Hg3MnBr8 [R-3m] was studied in r2SCAN with spin–orbit coupling, where its magnetic anisotropy constant equals 0.0021 MJ/m³ and its magnetic anisotropy energy equals 0.0046 meV per magnetic atom.

Within r2SCAN meta-GGA, Mg₄SnBi [No. 12] is found to have a states at the Fermi level of 0.37 per eV per atom.

Within r2SCAN+rVV10, CsBiMgI₆ [No. 149] is found to have a field gradient Vzz (I) of 29.6 ×10²¹ V/m², a field gradient's asymmetry (I) of 0.94, a quadrupole coupling size (I) of 493 MHz and a highest NQR line (I) of 132 MHz.

Within r2SCAN+rVV10, Cs₂Hg₂I₄Br₂·H₂O [No. 7] is found to have a hole mass (at 22° from [101]) of 1.1 m_e, a hole mass (at 12° from [10−1]) of 4.6 m_e and a hole mass (along b) of 18 m_e.

ZnGeF₆ [No. 225] was studied in r2SCAN meta-GGA, where its electrons per atom (filled shells, F 2p) equals 5.7 and its band centre from the valence band top (filled shells, F 2p) equals -2.00 eV.

Within r2SCAN shifted to the HSE06 gap, CsSr₂BiO₅ [No. 71] is found to have a refractive index at 589 nm (along a) of 1.99, a refractive index at 589 nm (along b) of 1.98 and a refractive index at 589 nm (along c) of 2.06.

Ba2NbVO6 [I4/mmm] was studied in r2SCAN+U, where its electron effective mass equals 0.65 m_e.

Within r2SCAN+rVV10, KGdGeS₄ [No. 4] is found to have an electron effective mass of 2.60 m_e.

Within r2SCAN meta-GGA, La₃Rh₄Zn₇ [No. 12] is found to have a reflectance (450 nm) of 55 %, a reflectance (550 nm) of 56 %, a reflectance (633 nm) of 56 % and a reflectance (650 nm) of 57 %.

Within r2SCAN meta-GGA, Ba₂HfTaS₆ [No. 166] is found to have a colour CIELAB (L*) of 63, a colour CIELAB (a*) of -5, a colour CIELAB (b*) of 1 and a colour CIELAB (C*) of 5.

Rb₂CoMnCl₆ [No. 166] was studied in r2SCAN+U, where its effective density of valence states at 300 K equals 7.5e+20 per cm³, its distance to the next valence band of its spin equals 0.00 eV and its distance to the valence top of the other spin equals 0.29 eV.

Ti₆CrGa₅ [No. 71] was studied in r2SCAN meta-GGA, where its mean spins with what they induce (Cr) equals 1.66 μB.